Relaxed structures from a DFT study of the reaction CH3OH* → CH2OH* + H* on Ru(0001) precovered with 1.3 cod per nm²

They can include metastable forms and reference structures, such as a clean host or a free molecule. Learned potentials proposed many of the starting structures, and made any amorphous part.

A slab (C16H24Ru100), relaxed in rev-vdW-DF2 with the first 50 atoms held:
140
Lattice="13.5531 0 0 -6.7765 11.7373 0 0 0 25" pbc="T T F"
Ru 0 1.565 6
Ru 2.711 1.565 6
Ru 5.421 1.565 6
Ru 8.132 1.565 6
Ru 10.842 1.565 6
Ru -1.355 3.912 6
Ru 1.355 3.912 6
Ru 4.066 3.912 6
Ru 6.777 3.912 6
Ru 9.487 3.912 6
Ru -2.711 6.26 6
Ru 0 6.26 6
Ru 2.711 6.26 6
Ru 5.421 6.26 6
Ru 8.132 6.26 6
Ru -4.066 8.607 6
Ru -1.355 8.607 6
Ru 1.355 8.607 6
Ru 4.066 8.607 6
Ru 6.776 8.607 6
Ru -5.421 10.955 6
Ru -2.711 10.955 6
Ru 0 10.955 6
Ru 2.711 10.955 6
Ru 5.421 10.955 6
Ru 1.355 0.782 8.138
Ru 4.066 0.782 8.138
Ru 6.777 0.782 8.138
Ru 9.487 0.782 8.138
Ru 12.198 0.782 8.138
Ru 0 3.13 8.138
Ru 2.711 3.13 8.138
Ru 5.421 3.13 8.138
Ru 8.132 3.13 8.138
Ru 10.843 3.13 8.138
Ru -1.355 5.477 8.138
Ru 1.355 5.477 8.138
Ru 4.066 5.477 8.138
Ru 6.777 5.477 8.138
Ru 9.487 5.477 8.138
Ru -2.711 7.825 8.138
Ru 0 7.825 8.138
Ru 2.711 7.825 8.138
Ru 5.421 7.825 8.138
Ru 8.132 7.825 8.138
Ru -4.066 10.172 8.138
Ru -1.355 10.172 8.138
Ru 1.355 10.172 8.138
Ru 4.066 10.172 8.138
Ru 6.777 10.172 8.138
Ru 0.002 1.562 10.26
Ru 2.713 1.571 10.273
Ru 5.444 1.556 10.267
Ru 8.112 1.56 10.263
Ru 10.839 1.567 10.258
Ru -1.352 3.919 10.27
Ru 1.353 3.931 10.265
Ru 4.052 3.927 10.281
Ru 6.777 3.911 10.265
Ru 9.493 3.918 10.26
Ru -2.718 6.271 10.282
Ru 0.024 6.254 10.277
Ru 2.698 6.255 10.271
Ru 5.42 6.262 10.268
Ru 8.127 6.26 10.265
Ru -4.071 8.605 10.264
Ru -1.365 8.608 10.272
Ru 1.353 8.611 10.276
Ru 4.078 8.615 10.261
Ru 6.779 8.609 10.276
Ru -5.426 10.957 10.269
Ru -2.707 10.969 10.275
Ru 0.005 10.976 10.264
Ru 2.706 10.961 10.268
Ru 5.419 10.957 10.277
Ru 1.369 0.742 12.324
Ru 3.993 0.785 12.326
Ru 9.557 0.772 12.324
Ru 12.183 0.79 12.326
Ru 10.842 3.131 12.312
Ru -1.429 5.48 12.328
Ru 4.135 5.473 12.326
Ru 6.76 5.509 12.322
Ru 9.501 5.473 12.327
Ru -2.737 7.837 12.331
Ru 5.45 7.832 12.33
Ru 8.133 7.817 12.337
Ru -4.09 10.173 12.323
Ru 4.087 10.17 12.322
Ru 6.774 10.184 12.337
Ru -0.05 3.131 12.357
Ru 2.73 3.144 12.373
Ru 5.409 3.135 12.357
Ru 8.158 3.154 12.355
Ru -0.041 7.788 12.353
Ru 2.737 7.847 12.352
Ru -1.409 10.175 12.351
Ru 1.402 10.203 12.358
Ru 6.779 0.782 12.82
Ru 1.348 5.483 12.823
H 0.16 2.926 14.179
H 2.437 2.982 14.226
H 7.98 3.281 14.196
H 0.247 7.882 14.24
H 2.543 7.962 14.203
H -1.192 9.993 14.177
H 1.113 10.049 14.212
C 7.586 2.177 14.325
H 5.71 3.222 14.255
C 0.557 4.035 14.317
C 2.147 6.866 14.335
C -0.78 11.092 14.319
C 6.138 2.161 14.414
C 2.004 4.058 14.387
C 0.697 6.833 14.414
C 0.668 11.111 14.383
H 9.541 1.593 14.923
H 4.098 6.285 14.95
H -1.388 4.587 14.971
H -2.721 11.65 14.976
C 5.092 0.014 15.347
C 8.513 1.498 15.32
C -0.353 4.691 15.343
C 3.066 6.187 15.336
C 8.194 0.015 15.549
C 5.407 1.498 15.578
C 2.743 4.704 15.558
C -0.046 6.178 15.574
H 3.683 4.159 15.733
H -0.992 6.718 15.736
H 2.359 11.204 15.707
H 4.464 2.035 15.762
H 8.503 2.056 16.278
H -0.309 4.127 16.295
H 3.046 6.74 16.297
H -1.642 11.187 16.3
H 6.02 1.631 16.487
H 2.133 4.568 16.468
H 0.555 6.315 16.49
H 0.816 11.617 16.465
